First-principles data

formula & space group & system & method & remark & result \\
\hline
LiTaIrAl & F-43m & at 12 GPa & PBEsol & doubtful & ⟨ε∞⟩ 20.84; n∞ (orientational average) 4.565 \\
trigonal Al3AgIrMo3 & P3m1, trigonal & - & r2SCAN+rVV10 & - & atomic volume 16.3 Å3/atom \\
Cd4PbS5 & I4/mmm & - & PBEsol & - & computed band-gap energy 0.00 eV \\
triclinic BiSnIn5Sb2Te & P1, triclinic & - & HSE06 & - & atomic volume 36.4 Å3/atom \\
MgPdO3 & P6322 & - & SCAN+rVV10 & - & E_f -1.49 eV atom⁻¹ \\
rhombohedral AlIn4As4Sb & R3m, rhombohedral & - & optB88-vdW & - & atomic volume 30.1 Å3/atom \\
tetragonal PbSn4GeSi2 & I-4, tetragonal & - & PBEsol & - & incompressibility 50 GPa \\
trigonal PtSnS4 & P-3m1, trigonal & +4.5% uniaxial strain along [1-100] & r2SCAN+D3(BJ) & - & atomic volume 21.0 Å3/atom \\
tetragonal Ga4YSr & I-4m2, tetragonal & - & SevenNet-0 (machine-learned potential) & - & lowest zone-centre optic mode frequency (negative when imaginary) 35.93 cm⁻¹ \\
trigonal Na2K3RbP2 & P3m1, trigonal & - & LDA & - & E_f -0.33 eV atom⁻¹ \\
tetragonal AlK2H5 & P4/mmm, tetragonal & - & GW (G0W0 from HSE06) & - & computed lowest direct bandgap 5.494 eV \\
Rb2TaNbO6 & Imm2 & - & SOGGA & doubtful: it includes the strain energy of another functional's geometry & E_f -2.56 eV atom⁻¹ \\
ScYN2 & P4mm & - & PBEsol & - & C44 138.1 GPa; Poisson's ratio (Voigt–Reuss–Hill average) 0.199; polycrystalline longitudinal sound velocity 8.383 km/s; isotropic aggregate VS 5.142 km/s; Debye temperature (elastic) 721.6 K \\
cubic Au3HfS4 & P-43m, cubic & - & SCAN & doubtful: it includes the strain energy of another functional's geometry & E_f -0.49 eV atom⁻¹ \\
monoclinic Nb3TaAs2P2 & Cm, monoclinic & -2.4% biaxial strain in the (001) plane & HSE03+SOC & - & strain energy Es 19.05 meV per atom; average of the two in-plane principal stresses (tension taken as positive) -8.194 GPa \\
tetragonal Cu2AgAsTe4 & I-42m, tetragonal & - & r2SCAN & - & unit cell dimension a 6.162 Å; unit-cell parameter c 11.81 Å; density ρ 6.077 g/cm3; mean NN distance 2.593 Å; smallest first-neighbour distance of tellurium 2.551 Å; longest Te–X distance (X = first-shell neighbor) 2.771 Å \\
rhombohedral ZnMg7O8 & R-3m, rhombohedral & - & sX-LDA & - & computed band-gap energy 5.36 eV \\
orthorhombic Bi3SbS4O4 & Amm2, orthorhombic & - & HSE06 & - & electron band mass 0.35 m0 \\
zinc blende InN & - & +0.8% biaxial strain in the (001) plane & GFN1-xTB (tight binding) & - & strain energy Es 0.739 meV per atom; average of the two in-plane principal stresses (tension taken as positive) 0.836 GPa \\
rhombohedral Al3B4N7 & R3m, rhombohedral & - & PET-OMat-S (machine-learned potential) & - & incompressibility 257 GPa \\
hexagonal Ag2CdPt & P-6m2, hexagonal & - & SevenNet-0 (machine-learned potential) & - & atomic volume 17.9 Å3/atom \\
monoclinic Ca4PBr5 & C2/m, monoclinic & - & PET-OMat-S (machine-learned potential) & - & lowest zone-centre optic mode frequency (negative when imaginary) 44.67 cm⁻¹ \\
tetragonal In3Os & P4_2/mnm, tetragonal & - & r2SCAN & - & computed band-gap energy 0.60 eV \\
monoclinic Ga4SiO8 & C2/m, monoclinic & +4.5% biaxial strain in the (001) plane & HISS & - & computed lowest direct bandgap 5.034 eV \\
rhombohedral RhRbSe2 & R-3m, rhombohedral & - & PBEsol & - & atomic volume 23.3 Å3/atom \\
rhombohedral Al2In3P3As2 & R3m, rhombohedral & at 6 GPa & PET-MAD-S 1.6 (machine-learned potential) & - & atomic volume 22.8 Å3/atom \\
trigonal GaB2N2Sb & P3m1, trigonal & - & HSE06 & - & density of states within about 0.4 eV of the Fermi energy 0.122 states/eV per atom \\
monoclinic AlBeSiP3 & Cc, monoclinic & - & r2SCAN & - & atomic volume 17.9 Å3/atom \\
tetragonal Ag2SrP2 & I4/mmm, tetragonal & - & r2SCAN & - & E_f -0.51 eV atom⁻¹ \\
BiSbS2O6F2 & Pm & - & PBEsol & doubtful: the cell and its end members may not have kept one structure & mixing energy relative to BiSO3F and SbSO3F in the P21/m structure 4.927 meV per atom \\
trigonal Co2NiSi2 & P3m1, trigonal & on the lattice of NiCo2Ge2 & PBEsol & - & phonon-limited basal-plane resistivity at 300 K 18.06 μΩ cm; ρc (phonon-limited, 300 K) 34.34 μΩ cm; electron-phonon coupling constant λ 0.312; mean free path of electrons at 300 K 5.613 nm \\
Ba2AlTaO6 & P4/mmm & - & r2SCAN & - & GH 117.5 GPa; Young's modulus (Voigt–Reuss–Hill average) 288.0 GPa; C11 342.1 GPa; C12 110.9 GPa; C13 110.8 GPa \\